Simulation summary

C4H8CdCl2N8 (P21/c)
functional: r2SCAN+rVV10
closest N–H contact distance: 1.01 angstrom
closest C–N contact distance: 1.18 angstrom
closest H–Cl contact distance: 2.24 angstrom
closest Cd–N contact distance: 2.30 angstrom

intermetallic Mo5Al22 (Fdd2, No. 43)
functional: r²SCAN
closest Mo–Al contact distance: 2.62 angstrom
smallest aluminum–aluminum separation d_min: 2.63 angstrom

Gd3BiSn4O14 (gadolinium bismuth tin oxide) (R-3m, No. 166)
functional: r²SCAN
closest Sn–O contact distance: 2.06 angstrom
closest Gd–O contact distance: 2.26 angstrom
closest Bi–O contact distance: 2.32 angstrom

TmPdBi (F-43m)
functional: r²SCAN
closest Pd–Bi contact distance: 2.87 angstrom
closest Tm–Pd contact distance: 2.87 angstrom

intermetallic Ba3Ag2Ga2 (C2/m, No. 12)
functional: r²SCAN
smallest gallium–gallium separation d_min: 2.56 angstrom
closest Ag–Ga contact distance: 2.87 angstrom
closest Ba–Ag contact distance: 3.36 angstrom
closest Ba–Ga contact distance: 3.44 angstrom

intermetallic Y3AgAl3 (C2/m, No. 12)
functional: r²SCAN
closest Ag–Al contact distance: 2.60 angstrom
smallest aluminum–aluminum separation d_min: 2.61 angstrom
closest Y–Al contact distance: 3.09 angstrom

intermetallic WRh7 (Fm-3m, No. 225)
functional: r²SCAN
smallest rhodium–rhodium separation d_min: 2.70 angstrom
closest W–Rh contact distance: 2.70 angstrom

intermetallic BaMg11Zn (C2/m, No. 12)
functional: r²SCAN
closest Mg–Zn contact distance: 2.88 angstrom
smallest magnesium–magnesium separation d_min: 2.89 angstrom
closest Ba–Mg contact distance: 3.71 angstrom

MnRh3H4 (manganese rhodium hydride) (Pm-3m, No. 221)
functional: r²SCAN
closest Mn–H contact distance: 2.01 angstrom
closest Rh–H contact distance: 2.01 angstrom

intermetallic ScMg14Zn (P4/mmm, No. 123)
functional: r²SCAN
closest Mg–Zn contact distance: 2.94 angstrom
smallest magnesium–magnesium separation d_min: 3.02 angstrom
closest Sc–Mg contact distance: 3.10 angstrom

Ba7H12Br2 (P-6)
functional: r²SCAN
closest Ba–H contact distance: 2.56 angstrom
closest Ba–Br contact distance: 3.40 angstrom

L12 Ni3Pd
functional: r²SCAN
smallest nickel–nickel separation d_min: 2.55 angstrom
closest Ni–Pd contact distance: 2.55 angstrom

Rb2HfBr2Cl4 (I4/mmm)
functional: r2SCAN+rVV10
closest Hf–Cl contact distance: 2.44 angstrom
closest Hf–Br contact distance: 2.61 angstrom
closest Rb–Br contact distance: 3.60 angstrom

intermetallic TiNb (P2_1/m, No. 11)
functional: r²SCAN
smallest titanium–titanium separation d_min: 2.69 angstrom
closest Ti–Nb contact distance: 2.74 angstrom

ordered Hf2Se2.5S0.5 (C2/m, No. 12)
functional: r²SCAN
closest Hf–S contact distance: 2.48 angstrom
closest Hf–Se contact distance: 2.64 angstrom

intermetallic Ba8PtAu2In (P2/m, No. 10)
functional: r²SCAN
closest Ba–Pt contact distance: 3.12 angstrom
closest Ba–Au contact distance: 3.31 angstrom
closest Ba–In contact distance: 3.46 angstrom